Simulation summary

1. KMnCl3 (space group P21/m): HSE06 hybrid DFT (remark: not the ground state) lattice parameter along the a axis 7.534 Å, b lattice parameter 5.287 Å, lattice parameter c 8.557 Å, density 2.064 g/cm^3, mean nearest-neighbour distance 2.530 Å, conventional unit cell angle β 108.9 ° [measured: KMnCl3 (tetragonal perovskite): density 2.67 g/cm³ (flotation in toluene)]
2. WK3S4 (space group I-43m, #217), (001)-oriented surface, 7.6 Å thick film: WC work function φ 3.04 eV
3. Ga4ZnIr (space group I4/mcm, #140), neutral Ir vacancy, supercell of 24 atoms: DFT-LDA density of states within about 0.4 eV of the Fermi energy 0.404 states/eV per atom
4. ZrAu2Al (space group Fm-3m), (110) surface, 9.3 Å film: r2SCAN meta-GGA γ_surf 1.36 J/m^2